Simulation summary

At the DFT-PBEsol level, NiMoTa2 (space group P4/mmm, tetragonal) shows a density of states within about 0.2 eV of the Fermi level of 0.907 states/eV per atom, a mean Fermi velocity of 3.353 10⁵ m/s, a shear modulus (Hill average) of 73.66 GPa, a Young's modulus (Hill average) of 199.8 GPa, an elastic constant C11 of 370.1 GPa and an elastic constant C12 of 185.5 GPa.
According to DFT-HSE06, MnGeN2 (space group P63/mmc, hexagonal) has a density of states within about 0.2 eV of the Fermi level of 0.115 states/eV per atom, a spin polarisation near the Fermi level of 69.28 % and a largest spin moment on one atom of 2.892 μB. Measurements on MnGeN2 (phase not stated) find an ordered moment of 4.8 μB (for Mn, 4.2 K).
According to r²SCAN+D3(BJ), Ta2CdCl6 (space group C2/m) (remark: doubtful) has a density of states within about 0.2 eV of the Fermi level of 0.248 states/eV per atom.
According to DFT-PBEsol, ScCoC2 (space group P4/nmm) has a density of states within about 0.2 eV of the Fermi level of 0.168 states/eV per atom.
According to r²SCAN+SOC, Co2CaSi2N (space group I4/mmm, tetragonal) has a density of states within about 0.2 eV of the Fermi level of 0.586 states/eV per atom.
According to DFT-HSE06, Cu3PtRh2 (space group Amm2, orthorhombic) ([100], [010] shear strain component = +4.5%) has a density of states within about 0.2 eV of the Fermi level of 0.725 states/eV per atom, an energy relative to the unstrained cell of 7.848 meV/atom and a shear stress of 4.200 GPa.
At the vdW-DF3-opt1 level, Al3PdSr (space group I4mm, tetragonal) ([001], [110] shear strain component = +2.25%) shows a density of states within about 0.2 eV of the Fermi level of 0.459 states/eV per atom, an energy relative to the unstrained cell of 1.252 meV/atom and a shear stress of 0.880 GPa.
At the optPBE-vdW level, MoCoN2 (space group P63/mmc, hexagonal) (lattice parameters set to CdMoN2 values) shows a density of states within about 0.2 eV of the Fermi level of 0.675 states/eV per atom, a spin polarisation near the Fermi level of -77.38 % and a largest spin moment on one atom of 2.349 μB.
According to DFT-r2SCAN, Pd2CaSrSi2 (space group P4mm, tetragonal) has a density of states within about 0.2 eV of the Fermi level of 0.585 states/eV per atom, a Drude plasma energy (mean over directions) of 4.314 eV, a Drude plasma energy (in the basal plane) of 4.974 eV, a Drude plasma energy (along c) of 2.518 eV, a resistivity times mean free path, ρλ (mean over directions) of 13.58 10⁻¹⁶ Ω m² and a resistivity times mean free path, ρλ (in the basal plane) of 10.29 10⁻¹⁶ Ω m².
At the DFT-PBEsol level, In5Sr (space group P6/mmm, hexagonal) shows a density of states within about 0.2 eV of the Fermi level of 0.485 states/eV per atom.
At the DFT-HSE06 level, NbRh2Al (space group P4/mmm) shows a density of states within about 0.2 eV of the Fermi level of 0.406 states/eV per atom and a mean Fermi velocity of 7.489 10⁵ m/s.
According to AM05, NbRu2Al (space group Fm-3m) (+1.5% uniaxial strain along [111], other dimensions held) has a density of states within about 0.2 eV of the Fermi level of 0.079 states/eV per atom, an energy relative to the unstrained cell of 3.926 meV/atom and a uniaxial stress, positive in tension of 5.884 GPa.
At the r²SCAN+rVV10 level, Pb2Se3 (space group R-3m, rhombohedral) shows a density of states within about 0.2 eV of the Fermi level of 0.529 states/eV per atom.
At the DFT-r2SCAN level, PdPtTa2 (space group Cmmm, orthorhombic) (biaxial ε_∥ = +1.5%, (001) plane) shows a density of states within about 0.2 eV of the Fermi level of 0.601 states/eV per atom, a mean Fermi velocity of 5.661 10⁵ m/s and a mean in-plane stress, positive in tension of 7.232 GPa.
At the DFT-r2SCAN level, CuPdSrGe2 (space group I-4m2, tetragonal) (pressurized to 16 GPa) shows a density of states within about 0.2 eV of the Fermi level of 0.414 states/eV per atom.
At the DFT-HSE06 level, MoW2Nb2Ta (space group Amm2, orthorhombic) shows a density of states within about 0.2 eV of the Fermi level of 0.571 states/eV per atom.
At the AM05 level, Ru6GeSi2 (space group P-6, hexagonal) shows a density of states within about 0.2 eV of the Fermi level of 0.740 states/eV per atom.
According to PBEsol+SOC, CoCu8 (space group I4/mmm, tetragonal) has a density of states within about 0.2 eV of the Fermi level of 0.701 states/eV per atom, a largest spin moment on one atom of 1.141 μB and a largest orbital moment on one atom, in size of 0.146 μB.
According to optB86b-vdW, CrFeCoGe (space group F-43m) (remark: doubtful) has a density of states within about 0.2 eV of the Fermi level of 1.149 states/eV per atom, a mean Fermi velocity of 1.439 10⁵ m/s, a spin polarisation near the Fermi level of 5.08 % and a largest spin moment on one atom of 2.344 μB.
At the DFT-r2SCAN level, Al3PtMg3Ge2 (space group P-62m, hexagonal) shows a density of states within about 0.2 eV of the Fermi level of 0.202 states/eV per atom.
At the HISS+SOC level, Ba2SrCaCu (space group P4/mmm) (on the lattice of Ba2SrCaAg) shows a density of states within about 0.2 eV of the Fermi level of 0.985 states/eV per atom.
According to DFT-HSE06, ZnNiSc2 (space group P4/mmm, tetragonal) has a density of states within about 0.2 eV of the Fermi level of 0.512 states/eV per atom.
According to DFT-HSE06, Au2LaGe2 (space group I4/mmm, tetragonal) has a density of states within about 0.2 eV of the Fermi level of 0.207 states/eV per atom.
At the WC level, Cu3Sn (space group P63/mmc) (+2% biaxial strain in the (0001) plane, other dimensions held) shows a density of states within about 0.2 eV of the Fermi level of 0.294 states/eV per atom.